| Compound | System | Functional | Remark | Energetically favoured charge state with E_F at the top of the Si₀.₇₅Ge₀.₂₅ valence band [e] | q (E_F at Si₀.₇₅Ge₀.₂₅ CBM) [e] |
|---|---|---|---|---|---|
| Si vacancy with added 3 H near the interface of SiO₂ on Si₀.₇₅Ge₀.₂₅(001) strained to Si | in the Si₀.₇₅Ge₀.₂₅, 3.5 Å away from interface 1 | HISS | one site in one model; shallow levels aren't counted | 0.00 | -1 |